{"compound": "MgHf2ZnAl8", "space_group": "Pmm2", "method": "r²SCAN", "formation enthalpy [eV atom⁻¹]": -0.3}
{"compound": "Ca18HfOsMo4O36 (10-11) surface", "space_group": "P-3", "method": "r²SCAN", "specific surface energy [J m-2]": 1.0}